{"compound": "CO5Y2", "space_group": "Cmcm", "method": "r²SCAN", "calculated density [g/cm^3]": 4.62, "energy above the convex hull of competing phases [meV/atom]": 32, "cohesive energy per atom [eV per atom]": 6.82}
{"compound": "MgSb2Te4", "space_group": "R-3m", "method": "r2SCAN+D4", "calculated density [g/cm^3]": 5.82, "energy above the convex hull of competing phases [meV/atom]": 23}